Calculated properties

crystal, system, method, remark, "Cl-Si ICOHP (avg.), added Cl attached to 1 Si [eV]", average Cl–Si ICOBI of added Cl atoms coordinated to 1 Si
"Si(100)-(2×1), with one OH and one H on each dimer, and every OH on the same side of the row, after replacing 3.4 OH per nm² by Cl", 1.18 nm² cell, r²SCAN+rVV10, from a provisional projection, -7.07, 0.89